Computed values

According to r2SCAN, Y<sub>3</sub>Mg<sub>3</sub>CuAgGa (P-6) has an interband ε<sub>2</sub> at 3 eV of 6.7 and an interband ε<sub>2</sub> at 5 eV of 6.0. According to r2SCAN, Mg<sub>3</sub>Hf<sub>5</sub> (Pmm2) has an interband ε<sub>2</sub> at 0.5 eV of 95, an interband ε<sub>2</sub> at 0.75 eV of 56, an interband ε<sub>2</sub> at 1 eV of 42, an interband ε<sub>2</sub> at 1.25 eV of 35, an interband ε<sub>2</sub> at 1.5 eV of 32 and an interband ε<sub>2</sub> at 2 eV of 24.